Calculated properties

formula; symmetry; method; remark; E_f [eV/atom]
VHf3CN3; Pmmm, No. 47; PBEsol; -; -1.52
In6Zn3Hf2La; C2/m, No. 12; PBEsol; -; -0.23
ordered Ga0.75Al0.25As; Pm, No. 6; LAK; doubtful: it includes the strain energy of another functional's geometry; -0.49
RuBaP; P4/nmm, No. 129; HSE06; doubtful: it includes the strain energy of another functional's geometry; -1.02
AlRbBrCl5; P1, No. 1; r2SCAN+D3(BJ)-ATM; doubtful: it includes the strain energy of another functional's geometry; -1.60
Ru2YbSi2; I4/mmm, No. 139; r2SCAN+rVV10; doubtful: it includes the strain energy of another functional's geometry; -0.86
Na2TiF6; P-31m; SCAN; -; -3.44
Ti2Hf2O; P4/mmm, No. 123; r2SCAN; -; -1.12
PtAgWV; Pmmm, No. 47; r2SCAN; -; 0.18
Al4AgTi5; P4/mmm, No. 123; r2SCAN; -; -0.36
BaSb2O4; R-3m; LDA; doubtful: it includes the strain energy of another functional's geometry; -1.87
LiZn2GaO4; I-42m; SevenNet-l3i5 (machine-learned potential); -; -1.73
InMoOCl4; C2, No. 5; optPBE-vdW; -; -1.36
SnZnZr6; Pm-3, No. 200; LDA; -; -0.29
Pb2Ti3O8; C2/m; SevenNet-l3i5 (machine-learned potential); -; -2.48
Ga2Ni2MgLa; P-3m1, No. 164; PET-OMat-S (machine-learned potential); -; -0.48
Al2MgS4; P-42m, No. 111; LDA; -; -1.28
Cu2TlKBrCl3; P1, No. 1; HSE06; -; -1.09
HgPbBaO2Br2; Cm, No. 8; r2SCAN+rVV10; -; -1.74
ScYCS; P63mc, No. 186; PBEsol; -; -1.35
Rh2Cr; Cmcm, No. 63; r2SCAN; -; 0.00
Zn3Rh3Ir3VTa2; Imm2, No. 44; LDA; doubtful: it includes the strain energy of another functional's geometry; -0.55
HgCd2AsI3; Pm, No. 6; r2SCAN; -; -0.57
Al2AgZr; P4/mmm, No. 123; LDA; -; -0.43